Calculated properties

* Hg2 Mg1 Se4 Zn1 in R3m, rhombohedral, +1.6% uniaxial strain along [0001]: DFT-r2SCAN ⟨ε⊥⟩ -0.488 %
* trigonal Se, +2% uniaxial strain along [0001]: r2SCAN+D3(BJ) ⟨ε⊥⟩ -1.394 %
* Al4 In1 P4 Sb1 in R3m, rhombohedral, -1.5% uniaxial strain along [11-20]: DFT-r2SCAN ⟨ε⊥⟩ 0.366 %
* FeGe2 in I4/mcm, -0.8% uniaxial strain along [001]: DFT-r2SCAN ⟨ε⊥⟩ 0.115 %
* Gd1 O4 V1 in P4/nbm, tetragonal, -1% uniaxial strain along [110]: DFT-PBEsol ⟨ε⊥⟩ 0.310 %
* 2H-AgAlO2, +0.75% uniaxial strain along [1-100]: DFT-r2SCAN ⟨ε⊥⟩ -0.134 %
* KNaPb2Br6 in R3, +0.8% uniaxial strain along [1-100]: DFT-r2SCAN ⟨ε⊥⟩ -0.318 %
* LaAg2Al2 in I4/mmm, +3% uniaxial strain along [110]: DFT-r2SCAN ⟨ε⊥⟩ -1.004 %
* Al1 B3 N4 in P-4m2, tetragonal, -1.5% uniaxial strain along [110]: DFT-r2SCAN ⟨ε⊥⟩ 0.372 %
* YAlN2 in P3m1, -3% uniaxial strain along [1-100]: DFT-r2SCAN ⟨ε⊥⟩ 0.959 %
* Co3 Ga4 Mn1 in P4/mmm, tetragonal, +1% uniaxial strain along [001]: DFT-r2SCAN ⟨ε⊥⟩ 0.513 %
* gamma-TiAl in P4/mmm, -2% uniaxial strain along [001]: DFT-r2SCAN ⟨ε⊥⟩ 0.656 %
* Ba2 Pb1 S1 Se3 Sn1 in Pm, monoclinic, +2% uniaxial strain along [001]: DFT-PBEsol ⟨ε⊥⟩ -0.699 %
* Li1 Se2 Zr1 in P-3m1, trigonal, -1.5% uniaxial strain along [0001]: DFT-r2SCAN ⟨ε⊥⟩ 0.250 %
* W2TiSi2C5 in R3m, +2% uniaxial strain along [0001]: DFT-r2SCAN ⟨ε⊥⟩ -0.478 %
* As1 B2 Sb1 in R3m, rhombohedral, +3% uniaxial strain along [1-100]: DFT-r2SCAN ⟨ε⊥⟩ -0.385 %